With HSE06, we obtain for Co_Si in zinc-blende Si0.5Ge0.5 (an ordered alloy, charge 0, spin 1/2, about C3v symmetry, nucleus: Co with 4 Ge at 2.35 to 2.40 Å, part of the defect and with the most spin) (remark: transition-metal guests' couplings missed their lab check; may be spin-contaminated; the orbital term is left out, and may be large) an isotropic hyperfine coupling constant of ⁵⁹Co of -116 MHz and an axial part (A_∥ − A_iso)/2 of the ⁵⁹Co hyperfine coupling of 58.8 MHz.

With r2SCAN on HSE06 geometries, we obtain for Co_Ti in anatase (TiO2) (charge 0, spin 1/2, about C2v symmetry, nucleus: Co with 6 O at 1.77 to 1.92 Å, part of the defect and with the most spin) (remark: transition-metal guests' couplings missed their lab check; a lower, rearranged state exists; the orbital term is left out, and may be large; in a test radical the isotropic part was over 25% off the all-electron value) an isotropic hyperfine coupling constant of ⁵⁹Co of -107 MHz and an axial part (A_∥ − A_iso)/2 of the ⁵⁹Co hyperfine coupling of -150 MHz.

Calculations on Co_Al in sapphire (Al2O3) (charge -1, spin 3/2, about C3 symmetry, nucleus: Co with 6 O at 1.97 to 2.14 Å, part of the defect and with the most spin) with HSE06 (remark: transition-metal guests' couplings missed their lab check; the orbital term is left out, and may be large) yield an isotropic hyperfine coupling constant of ⁵⁹Co of -161 MHz and an axial part (A_∥ − A_iso)/2 of the ⁵⁹Co hyperfine coupling of 24.1 MHz.